First-principles data

CaPdP [P63/mmc]
functional: DFT-PBEsol
ρ_calc: 5.049 g/cm3
average distance from each atom to its closest neighbor: 2.592 Å
a: 4.034 Å
unit-cell edge length c: 8.282 Å
mean bond length between the Ca site and its 12 nearest neighbours: 3.116 Å

Re₂SnS₆ [P3m1, No. 156]
functional: r2SCAN+D3(BJ)
ρ_calc: 6.476 g/cm3
average distance from each atom to its closest neighbor: 2.451 Å
a: 3.375 Å
unit-cell edge length c: 17.77 Å
mean bond length between the Re site and its 6 nearest neighbours: 2.407 Å

Ir₂CoAl₂ [I4/mmm, No. 139]
functional: DFT-r2SCAN
ρ_calc: 12.08 g/cm3
average distance from each atom to its closest neighbor: 2.546 Å
a: 3.170 Å
unit-cell edge length c: 13.60 Å
mean bond length between the Ir site and its 14 nearest neighbours: 2.795 Å

ordered In₀.₈₇₅Al₀.₁₂₅Sb [Pmm2, No. 25], -1.5% axial strain in the [001] direction
functional: DFT-r2SCAN
ρ_calc: 6.883 g/cm3